First-principles data

Formula, Symmetry, Theory, Result
monoclinic Y4Cu2Ga5, P2/m, r2SCAN, Y 4d partial density of states at the Fermi level per eV per Y atom 0.97; Cu 3d partial density of states at the Fermi level per eV per Cu atom 0.10; Ga 4s partial density of states at the Fermi level per eV per Ga atom 0.036; Ga 4p partial density of states at the Fermi level per eV per Ga atom 0.44
hexagonal LaZnIn, P63/mmc, r2SCAN, La 5d partial density of states at the Fermi level per eV per La atom 0.67; La 4f partial density of states at the Fermi level per eV per La atom 0.046; Zn 3d partial density of states at the Fermi level per eV per Zn atom 0.008; In 5s partial density of states at the Fermi level per eV per In atom 0.006; In 5p partial density of states at the Fermi level per eV per In atom 0.26
La3RhC4, C2/m, r2SCAN, La 5d partial density of states at the Fermi level per eV per La atom 0.35; La 4f partial density of states at the Fermi level per eV per La atom 0.053; Rh 4d partial density of states at the Fermi level per eV per Rh atom 0.10; C 2p partial density of states at the Fermi level per eV per C atom 0.084
tetragonal WNi5Zn4, P4/mmm, r2SCAN, W 5d partial density of states at the Fermi level per eV per W atom 0.79; Ni 3d partial density of states at the Fermi level per eV per Ni atom 0.42; Zn 3d partial density of states at the Fermi level per eV per Zn atom 0.011
hexagonal LaIr6Ge3Si, P-6m2, r2SCAN, La 5d partial density of states at the Fermi level per eV per La atom 0.21; La 4f partial density of states at the Fermi level per eV per La atom 0.046; Ir 5d partial density of states at the Fermi level per eV per Ir atom 0.45; Ge 4s partial density of states at the Fermi level per eV per Ge atom 0.023; Ge 4p partial density of states at the Fermi level per eV per Ge atom 0.10; Si 3p partial density of states at the Fermi level per eV per Si atom 0.11
monoclinic hexavanadium tridecaoxide, C2/m, r2SCAN+U, V 3d partial density of states at the Fermi level per eV per V atom 0.23; O 2p partial density of states at the Fermi level per eV per O atom 0.035
Sr2PdAgIn4, Amm2, r2SCAN, Sr 4d partial density of states at the Fermi level per eV per Sr atom 0.34; Pd 4d partial density of states at the Fermi level per eV per Pd atom 0.14; Ag 4d partial density of states at the Fermi level per eV per Ag atom 0.041; In 5s partial density of states at the Fermi level per eV per In atom 0.074; In 5p partial density of states at the Fermi level per eV per In atom 0.41
orthorhombic Pd5Pt2Al, Pbam, r2SCAN, Pd 4d partial density of states at the Fermi level per eV per Pd atom 1.12; Pt 5d partial density of states at the Fermi level per eV per Pt atom 1.22; Al 3p partial density of states at the Fermi level per eV per Al atom 0.14
gamma′-WCo3, -, r2SCAN, W 5d partial density of states at the Fermi level per eV per W atom 0.22; Co 3d partial density of states at the Fermi level per eV per Co atom 0.33
tetragonal Zr5Co2Pt, I4/mcm, r2SCAN, Zr 4d partial density of states at the Fermi level per eV per Zr atom 1.08; Co 3d partial density of states at the Fermi level per eV per Co atom 0.79; Pt 5d partial density of states at the Fermi level per eV per Pt atom 0.19
tetragonal Ti5B2Sb, I4/mcm, r2SCAN, Ti 3d partial density of states at the Fermi level per eV per Ti atom 1.24; B 2p partial density of states at the Fermi level per eV per B atom 0.10; Sb 5s partial density of states at the Fermi level per eV per Sb atom 0.010; Sb 5p partial density of states at the Fermi level per eV per Sb atom 0.059
monoclinic Na3CuSb3, C2/m, r2SCAN+rVV10, Cu 3d partial density of states at the Fermi level per eV per Cu atom 0.14; Sb 5s partial density of states at the Fermi level per eV per Sb atom 0.015; Sb 5p partial density of states at the Fermi level per eV per Sb atom 0.43
orthorhombic Tm5Pt4, Pnma, r2SCAN, Tm 5d partial density of states at the Fermi level per eV per Tm atom 0.70; Pt 5d partial density of states at the Fermi level per eV per Pt atom 0.13
orthorhombic ErMn2, Cmcm, r2SCAN, Er 5d partial density of states at the Fermi level per eV per Er atom 0.73; Mn 3d partial density of states at the Fermi level per eV per Mn atom 0.52
orthorhombic Ba4Ag, Fdd2, r2SCAN, Ba 5d partial density of states at the Fermi level per eV per Ba atom 0.77; Ag 4d partial density of states at the Fermi level per eV per Ag atom 0.025
SrBiSb, P21/m, r2SCAN+rVV10, Sr 4d partial density of states at the Fermi level per eV per Sr atom 0.070; Bi 6s partial density of states at the Fermi level per eV per Bi atom 0.025; Bi 6p partial density of states at the Fermi level per eV per Bi atom 0.19; Sb 5s partial density of states at the Fermi level per eV per Sb atom 0.009; Sb 5p partial density of states at the Fermi level per eV per Sb atom 0.17